Simulation summary

crystal  space group  theory  remark  formation energy [eV per atom]
europium iridium arsenide EuIrAs  P213  PBE+U  -  -0.78
Cu6SnGa intermetallic  Pmm2  PBE  doubtful: it includes the strain energy of another functional's geometry  -0.02